Q: What does LAK + Boltzmann transport with a constant mean free path give for La₂MgNi₂ (P4/mbm, tetragonal) (crystal structure from r2SCAN) (remark: not checked against measurements)?
A: The transverse ordinary magnetoresistance Δρ/ρ0 (three-axis mean, B × mean free path = 100 T·nm) is 2.1 %, the transverse ordinary magnetoresistance Δρ/ρ0 (three-axis mean, B × mean free path = 1000 T·nm) is 46 %, the orbital contribution to the longitudinal magnetoresistance at Bλ = 100 T nm, averaged over x, y and z is 1.2 % and the orbital contribution to the longitudinal magnetoresistance at Bλ = 1000 T nm, averaged over x, y and z is 25 %.

Q: What does r²SCAN ΔSCF on r²SCAN+rVV10 geometries give for an O atom (bonded to 2 O) of intact adsorbed O3 on non-crystalline InGaZnO₄ carrying 6.9 OH per nm² of surface (coverage = 0.86/nm2) (remark: not checked against measurements; one small patch, and a learned potential made the glass; the surface is metastable, as it has a lower form; a bond of the surface opens; less sure, as electrons probably drifted into a level that the hole pulls down)?
A: The core-level O 1s binding-energy shift (relative to O bonded to 2 O in gaseous O3) is -7.63 eV and the final-state (screening) part of the O 1s shift (relative to O bonded to 2 O in gaseous O3) is -2.75 eV.

Q: What does r²SCAN+rVV10 give for a single Mo adatom on the Cu(100) surface whose outermost layer is one-quarter Pb (remark: the adatom is metastable, as it's lower once it enters or rearranges the surface; functionals disagree on its spin; the added element's arrangement is assumed)?
A: The adatom–Cu bond length (shortest) at the most stable site is 2.51 Å, the adatom z coordinate at its ground-state site, with the clean surface's topmost atom at z = 0 is 1.12 Å, the QTAIM (Bader) charge at the minimum-energy site is 0.36 e and the absolute Hirshfeld spin moment of the adatom at its most stable site is 3.85 μ_B.

Task: estimate the r²SCAN+rVV10 result for one N2 molecule in SiO₂ glass (TS geometry at one supercell's bottleneck, ringed by 9 Si and 9 O atoms and centred 2.23 Å from the nearest atom of the empty host, with a closest N–O contact of 2.60 Å) (remark: a learned potential made the glass).
Answer: highest harmonic frequency of the guest (host atoms fixed) 2490 1/cm, 2nd highest harmonic eigenfrequency of the guest with the glass immobilised 300 1/cm, harmonic vibrational frequency of the guest's 3rd highest mode with the glass atoms frozen 270 1/cm, harmonic vibrational frequency of the guest's 4th highest mode with the glass atoms frozen 150 1/cm and harmonic vibrational frequency of the guest's 5th highest mode with the glass atoms frozen 140 1/cm

Q: What does PW6B95-D3(BJ)//ωB97X-D3(BJ) give for the reactant complex (RC) of the oxidative addition W(CO)₅(g) + NH₃(g) → WH(NH₂)(CO)₅(g) (singlet state) (remark: not checked against measurements)?
A: The ΔH_298 with respect to the isolated reactants is -131.3 kJ/mol.

Task: estimate the r2SCAN result for a Cᵢ center in monoclinic O₂Zr (q = +2) (remark: such values missed their lab check).
Answer: initial-state O 1s core-level binding energy shift relative to the pristine crystal for an atom 4.4 Å from the defect center 0.63 eV

Task: estimate the r²SCAN+rVV10 result for the reaction Ru(tmm)(CO)3 → Ru(tmm)(CO)2* + CO (Ru(tmm)(CO)3 = tricarbonyl(trimethylenemethane)ruthenium) at a full inhibitor layer of butylphosphonic acid (bound by BuPO3H2 + OH* → PC4H10O3* + H2O; 1.4 per nm²), less one molecule per cell, on amorphous WO₃ slab with a surface OH density of 4.1 per nm², modeling the native oxide on tungsten (in-plane cell area 1.46 nm²) (remark: not checked against measurements; an unconfirmed saddle; one patch of a glass that a learned potential made).
Answer: ΔE‡ relative to the separated reactants 0.87 eV, barrier height measured from the adsorbed state 1.62 eV and transition-state energy difference between the inhibited and uninhibited surfaces (inhibited − uninhibited, each at its best site) -0.06 eV

Q: What does r²SCAN + T-matrix and Boltzmann transport give for an As_In center in InP (1 × 10²⁰ neutral defects per cubic centimeter) (remark: this method missed its lab check)?
A: The lattice thermal conductivity at 300 K with a boundary scattering length of 20 nm is 3.49 W/(m K), the lattice thermal conductivity at 300 K with a boundary scattering length of 100 nm is 6.61 W/(m K) and the lattice thermal conductivity at 300 K with a boundary scattering length of 1000 nm is 10.3 W/(m K).

Task: estimate the HSE06 + one-dimensional multiphonon theory result for Fe on Ga's site in β-Ga2O3 (C2/m) (on the Ga site with 6 O neighbours at a mean 2.00 Å, net spin 5 μB at charge 0 and 4 μB at charge -1) (remark: this level is far from its measurements; such values missed their lab check badly, and real capture can be far faster).
Answer: direct non-radiative multiphonon capture cross-section for electrons at 300 K, defect initially in charge state 0 6.7e-17 cm², direct non-radiative multiphonon capture cross-section for electrons at 150 K, defect initially in charge state 0 7.2e-17 cm², direct non-radiative multiphonon capture cross-section for electrons at 450 K, defect initially in charge state 0 7.1e-17 cm², nonradiative electron capture coefficient at 300 K, direct multiphonon emission, for a center initially in charge state 0 1.5e-09 cm³/s and Ea of the electron capture cross section around 300 K, defect initially in charge state 0 0.00 eV

Task: estimate the r²SCAN ΔSCF result for the (O_S–O_S) defect complex in molybdenite (MoS₂) (P6₃/mmc, hexagonal) (2H polytype, at the measured lattice, charge 0, atom: O with 3 Mo at 2.06 Å and 1 O at 2.35 Å, part of the defect) (remark: such values missed their lab check).
Answer: O 1s core-level binding energy shift relative to substitutional O on the S site in charge state 0 -0.02 eV, initial-state O 1s binding-energy shift with respect to the O_S defect with charge 0 -0.06 eV and final-state relaxation contribution to the O 1s BE shift (reference: O on the S sublattice at charge 0) 0.04 eV

Q: What does RPBE//r²SCAN+rVV10 give for initially bare (101̄0)-oriented GaN after a surface uptake of 4.1 × 10¹⁴ HF/cm² (0.99 nm² slab cell)?
A: The vacuum-level shift ΔE_vac from the unmodified surface, with the slab-interior potential as reference is 1.42 eV.

Q: What does r²SCAN+rVV10 give for the reaction BH3(g) → BH2* + H* (dissociative adsorption) at two bonded surface atoms (bare Si and bare Si) on Si(110) surface with its remaining dangling bonds terminated by H (in-plane supercell area 1.25 nm²)?
A: The ZPE(product) − ZPE(separated reactants) is 0.07 eV.

Task: estimate the HISS result for a Sr_Hf center in monoclinic HfO₂ (net magnetization 0 μB (q = 0), 1 μB (q = -1), metastable geometry for q = 0) (remark: one charge is never the lowest (negative U); such values missed their lab check).
Answer: ħΩ (charge 0, 0/-1 configuration coordinate) 45 meV, E(q = -1, Req of q = 0) − E(q = -1, Req of q = -1) 4.72 eV, HR factor, q = -1, starting at the q = 0 geometry 150 and ħΩ (charge -1, 0/-1 configuration coordinate) 30 meV

Task: estimate the transition-state theory on optB88-vdW//r²SCAN+rVV10 result for the reaction ethanedithiol → C2H5S2* + H* (by S-H scission; ethanedithiol = 1,2-ethanedithiol) on pristine W(110) (surface cell area 1.13 nm², p = 10 Pa) (remark: r2SCAN+rVV10 missed its lab check on sticking probabilities; with estimated vibrations).
Answer: log10 of the net turnover frequency in s⁻¹ at 150 °C, neglecting competing reactions 4.4, log10 of the net turnover frequency in s⁻¹ at 250 °C, neglecting competing reactions 4.4, log10 of the net turnover frequency in s⁻¹ at 350 °C, neglecting competing reactions 4.3 and log10 of the net turnover frequency in s⁻¹ at 450 °C, neglecting competing reactions 4.3

Q: What does r²SCAN on HSE06 geometries give for the (Al_Si–v_O) defect complex in N₂OSi₂ (Cmc2₁, orthorhombic) (charge 0, spin 1/2, about C1 symmetry, nucleus: N with 3 Si at 1.71 to 1.74 Å, 1.71 Å from the atom with the most spin, the 2nd highest in isotropic coupling's size of 3 such) (remark: this charge is never the stable one)?
A: The e²Qq/h (¹⁴N) is -1.89 MHz and the spin density integrated over the atom's Voronoi cell is 0.076 electrons.

Task: estimate the r²SCAN+rVV10 result for a free-standing (001) film of 7 cation layers cut from monoclinic (P21/c) Hf0.5Zr0.5O2 (Hf and Zr in alternate planes, bare) (remark: not checked against measurements).
Answer: average bond length d_avg of O coordinated to 2 metal atoms at the surface with higher E_vac 2.03 Å, mean Bader charge qB of oxygen with 2 cation neighbours at the face where the vacuum level is higher -1.28 e, average bond length d_avg of O coordinated to 3 metal atoms at the surface with higher E_vac 2.06 Å, mean Bader charge qB of oxygen with 3 cation neighbours at the face where the vacuum level is higher -1.28 e, average bond length d_avg of O coordinated to 4 metal atoms at the surface with higher E_vac 2.24 Å and mean Bader charge qB of oxygen with 4 cation neighbours at the face where the vacuum level is higher -1.37 e